First-principles data

When ZnGaAlS₄ (I4̄, tetragonal) (biaxially strained by -1.2% in the (001) plane) is calculated with r2SCAN+rVV10, the calculated minimum direct band gap is 3.510 eV.